crystal  symmetry  case  method  remark  net p spin on the atom (in its PAW sphere) [electrons]
ordered Hf₀.₅Zr₀.₅O₂  Pc  N-for-O substitution next to an Y-for-Zr substitution (N(O)–Y(Zr)), polar orthorhombic phase, Hf and Zr in alternate (001) planes, charge +1, spin 1/2, on the O site with 2 Hf and 1 Zr at a mean 2.11 Å, about C1 symmetry, nucleus: N with 1 O at 1.36 Å, 2 Hf at 2.16 to 2.23 Å and 1 Y at 2.62 Å, part of the defect and with the most spin  HSE  -  0.444
baddeleyite (ZrO₂)  -  Ge-for-Zr substitution next to a La-for-Zr substitution (Ge(Zr)–La(Zr)), charge 0, spin 1/2, about C1 symmetry, nucleus: O with 3 Zr at 2.06 to 2.14 Å, 2.7 Å from the atom with the most spin  HSE  a lower, rearranged state exists  0.018